{"compound": "BuPO3H2 adsorbed on Si(100)-(2×1), with one Cl on each dimer atom", "system": "coverage 0.42 per nm², reacted: 1 of its O on 1 Si, Cl came loose from the slab, and in the surface 1 Si-Cl bond opened", "method": "rev-vdW-DF2//r2SCAN+rVV10", "remark": "not checked against measurements; other products may be lower", "reactive adsorption energy E_ads vs. gas-phase adsorbate (more negative = stronger binding) [eV]": -0.80}
{"compound": "MoF6 on amorphous SiO2 carrying OSiMe3 and OH at 2.1 and 2.1 per nm², respectively", "system": "coverage 0.69 per nm², reacted: split into MoCH3F5 (with CH3 from the surface, unbound) and F (on Si), 1 Mo-F bond opened", "method": "ωB97M-V//r2SCAN+rVV10", "remark": "not checked against measurements; one small patch, and a learned potential made the glass; the surface is metastable, as it has a lower form; other products may be lower", "reactive adsorption energy E_ads vs. gas-phase adsorbate (more negative = stronger binding) [eV]": -1.18}